{"formula": "Li2MgSe2", "sg": "P-3m1", "xc": "r²SCAN, of the electrons alone", "birefringence Δn": 0.011, "optical index n": 2.195}
{"formula": "AsBr2In3Te2", "sg": "P3m1, trigonal", "xc": "r²SCAN+rVV10", "VB1–VB2 splitting at the VBM [eV]": 0.00, "minimum interband spacing to the next-higher band over near-edge electron states [eV]": 0.47, "minimum splitting between the top two valence bands near the VBM [eV]": 0.00, "mean conduction-band effective mass parallel to the layers [m_0]": 0.09}
{"formula": "Be3O4Sr", "sg": "R3, rhombohedral", "xc": "r2SCAN", "remark": "without LO-TO splitting", "highest phonon wavenumber at q = 0 (without LO–TO splitting) [cm-1]": 1023}
{"formula": "Ge2LiN3", "sg": "Cmc2_1, orthorhombic", "xc": "r2SCAN", "E_f [eV per atom]": -0.41}
{"formula": "CaPtAl2", "sg": "Cmcm", "xc": "r2SCAN", "hyperbolic bandwidth [eV]": 0.00, "C*": 5, "lightness L*": 75, "CIELAB red–green component": 5, "CIE b*": 2, "lowest principal plasma energy [eV]": 3.70}
{"formula": "AgCl6Rb2Tl", "sg": "Fm-3m, cubic", "xc": "LDA", "TDDFT absorption depth at 30.4 nm [nm]": 37.8, "TDDFT absorption depth at 58.4 nm [nm]": 11.0, "TDDFT reflectance at 30.4 nm [%]": 0.41, "TDDFT reflectance at 58.4 nm [%]": 7.1, "1/e absorption depth at 30.4 nm normalised to that at 58.4 nm": 3.4}
{"formula": "half-Heusler BiNiSc", "xc": "r²SCAN+rVV10", "DOS effective mass of electrons mde [m_0]": 2.57, "effective electron mass mn* in the direction of lowest mass [m_0]": 0.73, "electron effective mass in the heaviest direction [m_0]": 0.73, "energy separation to the next conduction band at the CBM [eV]": 1.55, "hole density-of-states effective mass [m_0]": 1.20, "smallest principal effective mass of holes [m_0]": 0.38}
{"formula": "monoclinic NaS2Sb", "sg": "C2/c, monoclinic", "xc": "r2SCAN", "DOS effective mass of electrons mde [m_0]": 2.176, "effective electron mass mn* in the direction of lowest mass [m_0]": 0.268, "electron effective mass in the heaviest direction [m_0]": 6.501, "energy separation to the next conduction band at the CBM [eV]": 0.07, "hole density-of-states effective mass [m_0]": 0.466, "smallest principal effective mass of holes [m_0]": 0.313}